Simulation summary

Within r²SCAN, HfZrCN (P4/mmm) is found to have a resistivity times mean free path, ρλ (mean over directions) of 11.49 10⁻¹⁶ Ω m², a resistivity times mean free path, ρλ (in the basal plane) of 11.92 10⁻¹⁶ Ω m², a resistivity times mean free path, ρλ (along c) of 10.70 10⁻¹⁶ Ω m², a Poisson's ratio (Hill average) of 0.196, a longitudinal speed of sound in a polycrystal of 7.205 km/s and a transverse speed of sound in a polycrystal of 4.429 km/s.
Within PBEsol, VNbCP (R3m) is found to have a resistivity times mean free path, ρλ (mean over directions) of 10.61 10⁻¹⁶ Ω m², a resistivity times mean free path, ρλ (in the basal plane) of 9.324 10⁻¹⁶ Ω m², a resistivity times mean free path, ρλ (along c) of 14.64 10⁻¹⁶ Ω m², a Poisson's ratio (Hill average) of 0.287, a longitudinal speed of sound in a polycrystal of 7.719 km/s and a transverse speed of sound in a polycrystal of 4.219 km/s.
TaNbN (No. 156) was studied in PBEsol, where its resistivity times mean free path, ρλ (mean over directions) equals 10.27 10⁻¹⁶ Ω m², its resistivity times mean free path, ρλ (in the basal plane) equals 10.68 10⁻¹⁶ Ω m², its resistivity times mean free path, ρλ (along c) equals 9.531 10⁻¹⁶ Ω m², its Poisson's ratio (Hill average) equals 0.290, its longitudinal speed of sound in a polycrystal equals 6.099 km/s and its transverse speed of sound in a polycrystal equals 3.314 km/s.
Within PBEsol, TiAgCu2 (No. 119) is found to have a resistivity times mean free path, ρλ (mean over directions) of 11.01 10⁻¹⁶ Ω m², a resistivity times mean free path, ρλ (in the basal plane) of 9.100 10⁻¹⁶ Ω m², a resistivity times mean free path, ρλ (along c) of 19.01 10⁻¹⁶ Ω m², a Poisson's ratio (Hill average) of 0.365, a longitudinal speed of sound in a polycrystal of 4.931 km/s and a transverse speed of sound in a polycrystal of 2.276 km/s.
Within PBEsol, NiCuAl (No. 156) is found to have a resistivity times mean free path, ρλ (mean over directions) of 8.519 10⁻¹⁶ Ω m², a resistivity times mean free path, ρλ (in the basal plane) of 8.706 10⁻¹⁶ Ω m², a resistivity times mean free path, ρλ (along c) of 8.168 10⁻¹⁶ Ω m², a Poisson's ratio (Hill average) of 0.327, a longitudinal speed of sound in a polycrystal of 5.807 km/s and a transverse speed of sound in a polycrystal of 2.943 km/s.
hexagonal nickel monoselenide (No. 194) was studied in PBEsol, where its resistivity times mean free path, ρλ (mean over directions) equals 8.306 10⁻¹⁶ Ω m², its resistivity times mean free path, ρλ (in the basal plane) equals 10.61 10⁻¹⁶ Ω m², its resistivity times mean free path, ρλ (along c) equals 5.791 10⁻¹⁶ Ω m², its Poisson's ratio (Hill average) equals 0.398, its longitudinal speed of sound in a polycrystal equals 4.791 km/s and its transverse speed of sound in a polycrystal equals 1.972 km/s.
ordered Ta0.5Nb0.5C (No. 187) was studied in r²SCAN, where its resistivity times mean free path, ρλ (mean over directions) equals 7.335 10⁻¹⁶ Ω m², its resistivity times mean free path, ρλ (in the basal plane) equals 6.245 10⁻¹⁶ Ω m², its resistivity times mean free path, ρλ (along c) equals 11.27 10⁻¹⁶ Ω m², its Poisson's ratio (Hill average) equals 0.323, its longitudinal speed of sound in a polycrystal equals 6.466 km/s and its transverse speed of sound in a polycrystal equals 3.307 km/s.
WMoB (No. 156) was studied in r²SCAN, where its resistivity times mean free path, ρλ (mean over directions) equals 10.30 10⁻¹⁶ Ω m², its resistivity times mean free path, ρλ (in the basal plane) equals 12.27 10⁻¹⁶ Ω m², its resistivity times mean free path, ρλ (along c) equals 7.807 10⁻¹⁶ Ω m², its Poisson's ratio (Hill average) equals 0.253, its longitudinal speed of sound in a polycrystal equals 6.378 km/s and its transverse speed of sound in a polycrystal equals 3.670 km/s.
Within PBEsol, TaGaN2 (No. 156) is found to have a resistivity times mean free path, ρλ (mean over directions) of 13.05 10⁻¹⁶ Ω m², a resistivity times mean free path, ρλ (in the basal plane) of 14.62 10⁻¹⁶ Ω m², a resistivity times mean free path, ρλ (along c) of 10.75 10⁻¹⁶ Ω m², a Poisson's ratio (Hill average) of 0.344, a longitudinal speed of sound in a polycrystal of 5.545 km/s and a transverse speed of sound in a polycrystal of 2.701 km/s.
Within r²SCAN, Li3Au (Fm-3m) (+3% uniaxial strain along [001], other dimensions held) (remark: doubtful: the differences between the cells may be largely numerical noise or rounding) is found to have a resistivity times mean free path, ρλ (mean over directions) of 12.76 10⁻¹⁶ Ω m², a resistivity times mean free path, ρλ (in the basal plane) of 12.71 10⁻¹⁶ Ω m² and a resistivity times mean free path, ρλ (along c) of 12.85 10⁻¹⁶ Ω m².
Within PBEsol, TaAgCuAl (No. 99) is found to have a resistivity times mean free path, ρλ (mean over directions) of 14.69 10⁻¹⁶ Ω m², a resistivity times mean free path, ρλ (in the basal plane) of 12.65 10⁻¹⁶ Ω m², a resistivity times mean free path, ρλ (along c) of 21.68 10⁻¹⁶ Ω m², a Poisson's ratio (Hill average) of 0.304, a longitudinal speed of sound in a polycrystal of 4.869 km/s and a transverse speed of sound in a polycrystal of 2.583 km/s.
TiTaCN (No. 156) was studied in PBEsol, where its resistivity times mean free path, ρλ (mean over directions) equals 15.12 10⁻¹⁶ Ω m², its resistivity times mean free path, ρλ (in the basal plane) equals 21.86 10⁻¹⁶ Ω m², its resistivity times mean free path, ρλ (along c) equals 9.352 10⁻¹⁶ Ω m², its Poisson's ratio (Hill average) equals 0.273, its longitudinal speed of sound in a polycrystal equals 7.098 km/s and its transverse speed of sound in a polycrystal equals 3.969 km/s.